Calculated properties

Task: estimate the r2SCAN result for Ba₂ZnP₂ (Cmc2₁).
Answer: atomic volume 30.1 Å³/atom

Q: What does PET-OMat-S (machine-learned potential) give for ScC2 (C2/c)?
A: The bulk elastic modulus is 97 GPa.

Task: estimate the r2SCAN-L result for delta-AuSn.
Answer: electronic DOS in a window of about ±0.2 eV centered on the Fermi energy 0.339 states/eV per atom and mean Fermi velocity ⟨v_F⟩ 11.31 10⁵ m/s

Task: estimate the r2SCAN result for Cr₃Co (Pm3̄n) (remark: doubtful).
Answer: atomic volume 11.2 Å³/atom

Q: What does SevenNet-0 (machine-learned potential) give for La₂Ru₄GeSb₃ (P4̄m2)?
A: The Hill-averaged shear modulus G_H is 26.00 GPa, the isotropic Young's modulus in the Voigt–Reuss–Hill (VRH) scheme is 72.93 GPa, the second-order elastic constant C11 is 160.6 GPa, the second-order elastic constant C12 is 97.93 GPa, the second-order elastic constant C13 is 113.9 GPa and the second-order elastic constant C33 is 150.3 GPa.

Task: estimate the PET-OMat-S (machine-learned potential) result for Pb₂CGe (R3m) (-0.75% uniaxial strain along [0001]).
Answer: atomic volume 26.1 Å³/atom

Task: estimate the PBEsol result for Co₄Pd₃Ni₃ (P3m1) (-1% uniaxial strain along [11-20]).
Answer: electronic DOS in a window of about ±0.2 eV centered on the Fermi energy 1.145 states/eV per atom, spin polarization near E_F -67.50 %, largest on-site spin moment 1.880 μ_B, elastic strain energy 0.992 meV/atom and axial stress under uniaxial loading (tensile positive) -2.878 GPa

Q: What does MACE-MPA-0 (machine-learned potential) give for Pd₈Al (I4/mmm)?
A: The ΔE_f is -0.30 eV/atom.

Q: What does PBEsol give for In2BiSbO8 (Immm)?
A: The ΔE_f is -1.41 eV/atom.

Task: estimate the PBEsol result for ZrV₃N₄ (Cmmm).
Answer: electronic DOS in a window of about ±0.2 eV centered on the Fermi energy 0.691 states/eV per atom, spin polarization near E_F 16.55 % and largest on-site spin moment 0.422 μ_B

Task: estimate the MACE-MPA-0 (machine-learned potential) result for ZrPd₂RuSi₄ (Pm).
Answer: Hill-averaged shear modulus G_H 48.59 GPa, isotropic Young's modulus in the Voigt–Reuss–Hill (VRH) scheme 130.0 GPa, Hill-averaged Poisson ratio 0.338, polycrystalline longitudinal sound velocity 5.354 km s⁻¹, S-wave velocity of the polycrystalline material 2.649 km s⁻¹ and θ_D^el 355.0 K

Q: What does r2SCAN+rVV10 give for ordered Sn₀.₆₂₅Ge₀.₃₇₅O (P4mm)?
A: The average electron effective mass is 0.26 mₑ.

Task: estimate the HSE06 result for Cd2Be3S5 (I-4m2).
Answer: atomic volume 18.2 Å³/atom

Task: estimate the r2SCAN+D3(BJ) result for C₄H₃Cl₂NS (P2₁/c) (at 6 GPa).
Answer: average electron effective mass 1.17 mₑ

Task: estimate the r2SCAN result for La₄NiPdN₄ (Cmmm) (+2.4% biaxial strain in the (001) plane).
Answer: a 5.420 Å, lattice parameter b 12.79 Å, unit-cell parameter c 5.203 Å, D_calc 7.152 g/cm3, average nearest-neighbor distance 2.199 Å and minimum first-shell coordination distance d_min of Pd 2.121 Å

Q: What does SevenNet-l3i5 (machine-learned potential) give for ZrNi₂Ge (P6₃/mmc)?
A: The atomic volume is 14.6 Å³/atom.